Simulation summary

At the DFT-r2SCAN level, BaNi<sub>3</sub>Se<sub>4</sub> (No. 8) shows a theoretical density of 5.22 g cm⁻³ and a cohesive energy E<sub>c</sub> of 4.05 eV/atom. At the r2SCAN+rVV10 level, SnN<sub>2</sub>O<sub>6</sub> (No. 4) shows a theoretical density of 3.65 g cm⁻³, an energy relative to competing phases of 47 meV per atom and a cohesive energy E<sub>c</sub> of 4.11 eV/atom.